DFT results

We ran r2SCAN+rVV10 on the (11-21) surface of ScAl2B6 in P6/mmm and found that its E_surf is 2.1 J m⁻².
When the NaSCN(111) surface in Pnma is calculated with r2SCAN+rVV10, the E_surf is 0.2 J m⁻².
When the Pt3LiB(21-31) surface in P-62m is calculated with r²SCAN, the E_surf is 1.8 J m⁻².
When the Al2Ru(001) surface in I4/mmm is calculated with r²SCAN, the E_surf is 1.8 J m⁻².